{"formula": "PdTlSe", "sg": "C2/m, #12", "xc": "OFR2", "remark": "doubtful: it includes the strain energy of another functional's geometry", "E_f [eV atom⁻¹]": -0.35}
{"formula": "CuAg3Hg2Si2S8", "sg": "P1, #1", "case": "1 GPa", "xc": "GW (G₀W₀@r²SCAN)", "calculated E_g^dir [eV]": 1.355}
{"formula": "BaSr4La4", "sg": "I4/mmm", "xc": "SevenNet-l3i5 (machine-learned potential)", "Voigt–Reuss–Hill shear modulus [GPa]": 4.31, "Young's modulus (Voigt–Reuss–Hill average) [GPa]": 12.10, "C11 [GPa]": 28.58, "C12 [GPa]": 13.07, "C13 [GPa]": 19.54, "C33 [GPa]": 24.79}
{"formula": "TiNi2Si6", "sg": "P-3m1, #164", "case": "-3% equibiaxial strain in (0001)", "xc": "PBEsol", "average volume per atom [Å³/atom]": 13.5}
{"formula": "PtPd3Ni4", "sg": "I4/mmm", "case": "+3% biaxial strain in the (001) plane", "xc": "SevenNet-l3i5 (machine-learned potential)", "average volume per atom [Å³/atom]": 13.5}
{"formula": "TaCo2Al3", "sg": "P4/mmm, #123", "xc": "r2SCAN", "density of electronic states g(E) within roughly 0.2 eV on either side of the Fermi level [states/eV per atom]": 0.453, "Voigt–Reuss–Hill shear modulus [GPa]": 117.2, "Young's modulus (Voigt–Reuss–Hill average) [GPa]": 290.2, "C11 [GPa]": 343.4, "C12 [GPa]": 101.0, "C13 [GPa]": 126.3}
{"formula": "Pb2CdSnTe4", "sg": "R3m", "case": "-1.5% uniaxial strain along [0001]", "xc": "PBEsol", "total energy per atom referenced to zero strain [meV per atom]": 0.856, "uniaxial stress σ (positive in tension) [GPa]": -0.560}
{"formula": "Mn2NiSn", "sg": "P4/mmm", "xc": "MACE-MPA-0 (machine-learned potential)", "average volume per atom [Å³/atom]": 14.6}
{"formula": "CoSnH6", "sg": "R-3", "xc": "PBEsol", "average volume per atom [Å³/atom]": 7.5}
{"formula": "Mo2Au", "sg": "I4/mmm, #139", "case": "10 GPa", "xc": "mBEEF", "average volume per atom [Å³/atom]": 15.1}
{"formula": "Pb2Mg2SSe3", "sg": "P4mm, #99", "case": "+3% equibiaxial strain in (110)", "xc": "GLLB-SC", "direction-averaged hole mass m_h (harmonic mean) [m_e]": 0.280}
{"formula": "BePb3S4", "sg": "I-42m, #121", "xc": "B3LYP", "calculated E_g^dir [eV]": 1.276}
{"formula": "Au5Al", "sg": "Pmmn, #59", "xc": "HSE06", "calculated energy gap [eV]": 0.00}
{"formula": "TiWN2", "sg": "P3m1, #156", "case": "-0.8% [1-100] uniaxial strain", "xc": "PBEsol", "average volume per atom [Å³/atom]": 11.7}
{"formula": "zinc thiogallate", "sg": "Fd-3m, #227", "xc": "PBEsol", "calculated energy gap [eV]": 1.29}
{"formula": "Hg3SnSe3Te", "sg": "Amm2, #38", "xc": "r2SCAN", "density of electronic states g(E) within roughly 0.2 eV on either side of the Fermi level [states/eV per atom]": 0.258}
{"formula": "ICl3", "sg": "P-1", "case": "at 0.5 GPa", "xc": "rev-vdW-DF2", "calculated energy gap [eV]": 1.32}
{"formula": "Zr6MnAu", "sg": "Cmmm", "xc": "r2SCAN", "calculated energy gap [eV]": 0.00}
{"formula": "Al3BiTe2", "sg": "I4/mmm, #139", "xc": "r2SCAN", "E_f [eV atom⁻¹]": -0.09}
{"formula": "GaAl7As8", "sg": "Pmm2", "xc": "B1WC", "calculated E_g^dir [eV]": 2.128}
{"formula": "GaBP2", "sg": "P3m1, #156", "case": "+1.6% equibiaxial strain in (11-20)", "xc": "PBEsol", "average volume per atom [Å³/atom]": 16.0}
{"formula": "Ni5In2", "sg": "Cccm", "xc": "PET-OMat-S (machine-learned potential)", "remark": "without LO-TO splitting", "highest phonon wavenumber at q = 0 (without LO–TO splitting) [cm-1]": 265}
{"formula": "Ag4CuIn3", "sg": "P2/m", "xc": "PET-OMat-S (machine-learned potential)", "average volume per atom [Å³/atom]": 19.4}
{"formula": "monoclinic CaGe2O5", "case": "+2.4% (100) biaxial strain, out-of-plane dimension fixed", "xc": "PBEsol", "electron effective mass [m_e]": 0.32}